With r²SCAN, we obtain for InZnRbO$_3$ (P2$_1$/m) a hole eff. mass (b direction) of 0.66 m_e and a hole effective mass at 9° from the a axis of 34 m_e.
With r²SCAN+rVV10 shifted to the HSE06 gap, we obtain for ScMnTlTe$_3$ (Cmcm) an index of refraction for a-polarized light (589 nm) of 4.58, a b-axis refractive index at 589 nm of 3.73 and an index of refraction for c-polarized light (589 nm) of 4.24.
With r²SCAN, we obtain for Zn$_8$Hf (I4/mmm) a real part of the dielectric function at 633 nm of -6.8 and an ε$_2$ at 633 nm of 32.
Calculations on IrLiCs$_2$H$_6$ (P$\bar{3}$m1) with HSE06 yield a calculated bandgap of 4.45 eV.